Task: estimate the PBEsol result for BaSr₂Zn₃O₆ (C2).
Answer: computed Eg^dir 2.246 eV

Q: What does LDA give for GeSb₂Se₄ (R3̄m) (under uniaxial strain of -0.75% in the [0001] direction) (remark: doubtful: the gap is so narrow that the bands may be crossed or inverted)?
A: The computed Eg^dir is 0.033 eV.

Task: estimate the HSE06 result for NiCo₂Sn₂ (P3m1) (remark: without LO-TO splitting).
Answer: highest Γ-point phonon frequency 315 1/cm

Q: What does r2SCAN give for Sc₃PS₂ (C2/m)?
A: The cell volume per atom is 18.1 Å3/atom.

Q: What does PBEsol give for ordered ZnS₀.₂₅Se₀.₂₅Te₀.₅ (I4̄2m)?
A: The formation energy is -0.53 eV per atom.

Task: estimate the HISS result for Pd₂Cd₃ (P3̄m1) (remark: without LO-TO splitting).
Answer: highest Γ-point phonon frequency 175 1/cm

Q: What does HISS give for ordered Si₀.₅Ge₀.₅O₂ (Cm)?
A: The Γ-point frequency of the computational cell's topmost phonon branch is 1151 1/cm and the mixing energy relative to SiO₂ and GeO₂ in the I4̄ structure is 7.784 meV/atom.

Q: What does PBEsol give for Mg3ZnO4 (Imm2) (at 8 GPa)?
A: The computed Eg is 2.59 eV.

Q: What does PET-MAD-S 1.6 (machine-learned potential) give for TlGaCl₅F (P1)?
A: The bulk modulus B is 31 GPa.

Task: estimate the PET-OMat-S (machine-learned potential) result for ordered Cd₀.₈Hg₀.₂S₀.₈Se₀.₂ (R3m).
Answer: Hill-averaged shear modulus GH 16.94 GPa, Young's modulus E in the Hill approximation 45.68 GPa, elastic modulus C11 77.94 GPa, elastic modulus C12 38.60 GPa, elastic modulus C13 33.37 GPa and elastic modulus C33 84.29 GPa

Q: What does sX-LDA give for ordered MgS₀.₅Te₀.₅ (P3m1) (under uniaxial strain of -3% in the [0001] direction)?
A: The cell volume per atom is 25.9 Å3/atom.

Q: What does TPSS give for HfRuRhGa (F4̄3m)?
A: The density of electronic states g(E) within roughly 0.2 eV on either side of the Fermi level is 0.093 states/eV per atom.